* HfZrAg8 (C2/m): GGA-PBEsol lowest optical phonon frequency at Γ (imaginary shown as negative) 57.33 cm^-1